Q: What does LAK with a full core hole on r²SCAN geometries give for an O atom (neighbours Ga at 1.88 Å (which has 4 O), Ga at 1.90 Å (4 O), Ga at 1.91 Å (4 O); 2.08 Å from the defect) at an O vacancy (charge +2; the missing O was bonded to 3 Ga; nearest metals Ga at 2.0 Å, Ga at 2.1 Å, Ga at 2.2 Å, In at 3.2 Å and Ga at 3.7 Å) in amorphous oxide of In and Ga in the atomic ratio 1:2 (remark: such values missed their lab check; a learned potential made the glass; includes a lasting rearrangement of the glass)?
A: The shift in the O K-edge absorption threshold with respect to the same atom without the defect is 0.45 eV and the centre-of-gravity shift of the O K-edge absorption spectrum with respect to the same atom in the defect-free cell is 0.01 eV.

Task: estimate the r²SCAN with half a core hole result for an O atom (neighbours Ga at 1.88 Å (which has 4 O), In at 2.10 Å (6 O), In at 2.25 Å (5 O), Zn at 2.44 Å (5 O); 3.33 Å from the defect) at an O vacancy (charge +2; the missing O was bonded to 3 In and 1 Ga; nearest metals Ga at 2.0 Å, In at 2.3 Å, In at 2.4 Å, In at 2.9 Å and In at 3.5 Å) in amorphous In-Ga-Zn oxide (In:Ga:Zn = 10:1:1) (remark: such values missed their lab check; a learned potential made the glass; includes a lasting rearrangement of the glass).
Answer: shift in the O K-edge absorption threshold with respect to the same atom without the defect -0.88 eV and centre-of-gravity shift of the O K-edge absorption spectrum with respect to the same atom in the defect-free cell -0.53 eV

Task: estimate the LAK with a full core hole on r²SCAN geometries result for an O atom (of a hydroxyl; neighbours In at 2.16 Å (which has 5 O), In at 2.24 Å (6 O), In at 2.30 Å (6 O); H at 1.020 Å; 1.02 Å from the defect) at interstitial H (charge +1; as a hydroxyl; nearest metals In at 2.3 Å, In at 2.6 Å, In at 2.7 Å, In at 2.7 Å and Ga at 3.0 Å) in amorphous InGaZnO_x (In/Ga/Zn molar ratio 2/2/1) (remark: such values missed their lab check; a learned potential made the glass; includes a lasting rearrangement of the glass).
Answer: shift in the O K-edge absorption threshold with respect to the same atom without the defect 2.19 eV and centre-of-gravity shift of the O K-edge absorption spectrum with respect to the same atom in the defect-free cell 1.39 eV

Q: What does LAK with a full core hole on r²SCAN geometries give for an O atom (neighbours In at 2.14 Å (which has 5 O), In at 2.15 Å (4 O), In at 2.16 Å (4 O); 1.53 Å from the defect) at an O vacancy (charge +2; the missing O was bonded to 4 In; nearest metals In at 1.7 Å, In at 2.5 Å, In at 2.7 Å, In at 2.7 Å and Zn at 3.5 Å) in amorphous oxide of In and Zn in the atomic ratio 1:1 (remark: such values missed their lab check; a learned potential made the glass; the structure isn't a minimum in HSE06)?
A: The shift in the O K-edge absorption threshold with respect to the same atom without the defect is 0.02 eV and the centre-of-gravity shift of the O K-edge absorption spectrum with respect to the same atom in the defect-free cell is -0.11 eV.

Task: estimate the r²SCAN with half a core hole result for an O atom (neighbours Ga at 1.88 Å (which has 4 O), In at 2.03 Å (5 O), In at 2.11 Å (3 O); 3.15 Å from the defect) at an O vacancy (charge 0; the missing O was bonded to 1 In and 2 Ga; nearest metals In at 1.6 Å, Ga at 1.6 Å, Ga at 2.5 Å, Ga at 3.3 Å and Ga at 3.6 Å) in low-density a-InGaZnO₄ (ρ = 4.75 g/cm³) (remark: such values missed their lab check; a learned potential made the glass; includes a lasting rearrangement of the glass).
Answer: shift in the O K-edge absorption threshold with respect to the same atom without the defect -0.42 eV and centre-of-gravity shift of the O K-edge absorption spectrum with respect to the same atom in the defect-free cell -0.16 eV

Q: What does r²SCAN with a full core hole give for an O atom (neighbours Ga at 1.85 Å (which has 4 O), Ga at 1.91 Å (4 O), Zn at 2.11 Å (4 O); 1.55 Å from the defect) at an O vacancy (charge +2; the missing O was bonded to 2 Ga and 2 Zn; nearest metals Ga at 1.8 Å, Ga at 2.0 Å, Zn at 2.1 Å, Zn at 2.6 Å and Zn at 3.4 Å) in amorphous oxide of Ga and Zn in the atomic ratio 1:1 (remark: such values missed their lab check; a learned potential made the glass)?
A: The shift in the O K-edge absorption threshold with respect to the same atom without the defect is 0.25 eV and the centre-of-gravity shift of the O K-edge absorption spectrum with respect to the same atom in the defect-free cell is -0.34 eV.

Task: estimate the r²SCAN with half a core hole result for an O atom (neighbours Zn at 1.92 Å (which has 3 O), Ga at 2.10 Å (5 O), In at 2.10 Å (5 O), In at 2.58 Å (6 O); 3.3 Å from the defect) at an O vacancy (charge 0; the missing O was bonded to 1 In, 1 Ga and 1 Zn; nearest metals Ga at 1.5 Å, In at 1.7 Å, Zn at 2.3 Å, In at 3.2 Å and Zn at 3.4 Å) in amorphous InGaZnO_x (In/Ga/Zn molar ratio 4/2/3) (remark: such values missed their lab check; a learned potential made the glass).
Answer: shift in the O K-edge absorption threshold with respect to the same atom without the defect 0.04 eV and centre-of-gravity shift of the O K-edge absorption spectrum with respect to the same atom in the defect-free cell -0.40 eV

Q: What does LAK with a full core hole on r²SCAN geometries give for an O atom (of a hydroxyl; neighbours Ga at 1.88 Å (which has 4 O), Ga at 1.93 Å (5 O); H at 0.973 Å; 0.97 Å from the defect) at interstitial H (charge +1; as a hydroxyl; nearest metals Ga at 2.5 Å, Ga at 2.6 Å, Ga at 2.7 Å, Zn at 2.9 Å and Ga at 2.9 Å) in amorphous oxide of Ga and Zn in the atomic ratio 2:1 (remark: such values missed their lab check; a learned potential made the glass; includes a lasting rearrangement of the glass)?
A: The shift in the O K-edge absorption threshold with respect to the same atom without the defect is 1.38 eV and the centre-of-gravity shift of the O K-edge absorption spectrum with respect to the same atom in the defect-free cell is 0.75 eV.

Q: What does r²SCAN with a full core hole give for an O atom (neighbours Zn at 2.07 Å (which has 4 O), In at 2.10 Å (5 O), In at 2.27 Å (4 O), In at 2.29 Å (6 O); 1.7 Å from the defect) at an O vacancy (charge +2; the missing O was bonded to 2 In and 2 Zn; nearest metals In at 2.0 Å, In at 2.2 Å, Zn at 2.6 Å, Zn at 2.9 Å and Zn at 3.1 Å) in amorphous InGaZnO_x (In/Ga/Zn molar ratio 3/1/1) (remark: such values missed their lab check; a learned potential made the glass; includes a lasting rearrangement of the glass)?
A: The shift in the O K-edge absorption threshold with respect to the same atom without the defect is -0.42 eV and the centre-of-gravity shift of the O K-edge absorption spectrum with respect to the same atom in the defect-free cell is -0.14 eV.

Task: estimate the r²SCAN with half a core hole result for an O atom (neighbours Ga at 1.90 Å (which has 5 O), Ga at 2.01 Å (5 O), In at 2.17 Å (6 O), Ga at 2.19 Å (5 O); 2.4 Å from the defect) at an O vacancy (charge +2; the missing O was bonded to 1 In and 2 Ga; nearest metals In at 2.1 Å, Ga at 2.3 Å, Ga at 2.5 Å, Ga at 2.6 Å and Ga at 3.5 Å) in amorphous In-Ga-Zn oxide (In:Ga:Zn = 2:3:1) (remark: such values missed their lab check; a learned potential made the glass).
Answer: shift in the O K-edge absorption threshold with respect to the same atom without the defect -0.50 eV and centre-of-gravity shift of the O K-edge absorption spectrum with respect to the same atom in the defect-free cell 0.06 eV

Task: estimate the LAK with a full core hole on r²SCAN geometries result for an O atom (of a hydroxyl; neighbours Ga at 2.05 Å (which has 6 O), Ga at 2.12 Å (5 O), Ga at 2.19 Å (5 O); H at 0.979 Å; 0.98 Å from the defect) at interstitial H (charge +1; as a hydroxyl; nearest metals Ga at 2.5 Å, Ga at 2.5 Å, Ga at 2.6 Å, Ga at 2.8 Å and Ga at 2.8 Å) in amorphous Ga₂O₃ (remark: such values missed their lab check; a learned potential made the glass).
Answer: shift in the O K-edge absorption threshold with respect to the same atom without the defect 1.30 eV and centre-of-gravity shift of the O K-edge absorption spectrum with respect to the same atom in the defect-free cell 0.55 eV

Q: What does r²SCAN with half a core hole give for an O atom (neighbours Zn at 1.88 Å (which has 3 O), In at 2.16 Å (5 O), In at 2.23 Å (6 O), In at 2.51 Å (6 O); 2.62 Å from the defect) at an O vacancy (charge +2; the missing O was bonded to 2 In and 2 Zn; nearest metals In at 2.2 Å, Zn at 2.3 Å, Zn at 2.4 Å, In at 2.6 Å and Zn at 3.4 Å) in amorphous oxide of In and Zn in the atomic ratio 1:2 (remark: such values missed their lab check; a learned potential made the glass; includes a lasting rearrangement of the glass)?
A: The shift in the O K-edge absorption threshold with respect to the same atom without the defect is -0.34 eV and the centre-of-gravity shift of the O K-edge absorption spectrum with respect to the same atom in the defect-free cell is -0.34 eV.

Q: What does r²SCAN with half a core hole give for an O atom (neighbours Ga at 1.88 Å (which has 4 O), Ga at 1.88 Å (4 O), Ga at 1.94 Å (4 O); 2.22 Å from the defect) at an O vacancy (charge +2; the missing O was bonded to 2 In and 2 Ga; nearest metals Ga at 1.7 Å, Ga at 2.2 Å, In at 2.5 Å, In at 2.9 Å and Ga at 3.1 Å) in amorphous oxide of In and Ga in the atomic ratio 1:5 (remark: such values missed their lab check; a learned potential made the glass; includes a lasting rearrangement of the glass)?
A: The shift in the O K-edge absorption threshold with respect to the same atom without the defect is 0.69 eV and the centre-of-gravity shift of the O K-edge absorption spectrum with respect to the same atom in the defect-free cell is -0.06 eV.

Task: estimate the r²SCAN with a full core hole result for an O atom (neighbours Ga at 1.90 Å (which has 4 O), Ga at 1.93 Å (4 O), Ga at 1.98 Å (5 O); 2.38 Å from the defect) at an O vacancy (charge 0; the missing O was bonded to 3 Ga; nearest metals Ga at 1.5 Å, Ga at 1.6 Å, Ga at 2.4 Å, In at 3.4 Å and Ga at 3.4 Å) in amorphous oxide of In and Ga in the atomic ratio 1:1 (remark: such values missed their lab check; a learned potential made the glass).
Answer: shift in the O K-edge absorption threshold with respect to the same atom without the defect -0.32 eV and centre-of-gravity shift of the O K-edge absorption spectrum with respect to the same atom in the defect-free cell -0.24 eV

Task: estimate the r²SCAN with half a core hole result for an O atom (of a hydroxyl; neighbours Ga at 2.02 Å (which has 6 O), Zn at 2.08 Å (4 O); H at 0.987 Å; 0.99 Å from the defect) at interstitial H (charge +1; as a hydroxyl; nearest metals Zn at 2.3 Å, Ga at 2.5 Å, Ga at 2.6 Å, In at 2.6 Å and In at 2.9 Å) in amorphous In-Ga-Zn oxide (In:Ga:Zn = 2:1:3) (remark: such values missed their lab check; a learned potential made the glass).
Answer: shift in the O K-edge absorption threshold with respect to the same atom without the defect 1.52 eV and centre-of-gravity shift of the O K-edge absorption spectrum with respect to the same atom in the defect-free cell 0.72 eV

Q: What does r²SCAN with a full core hole give for an O atom (neighbours Ga at 1.95 Å (which has 4 O), Zn at 2.07 Å (3 O), Zn at 2.09 Å (5 O), In at 2.11 Å (4 O); 2.42 Å from the defect) at an O vacancy (charge 0; the missing O was bonded to 1 In, 1 Ga and 1 Zn; nearest metals Ga at 1.6 Å, Zn at 1.8 Å, In at 2.5 Å, Zn at 3.2 Å and Ga at 3.3 Å) in amorphous InGaZnO_x (In/Ga/Zn molar ratio 1/2/1) (remark: such values missed their lab check; a learned potential made the glass)?
A: The shift in the O K-edge absorption threshold with respect to the same atom without the defect is -1.20 eV and the centre-of-gravity shift of the O K-edge absorption spectrum with respect to the same atom in the defect-free cell is -0.35 eV.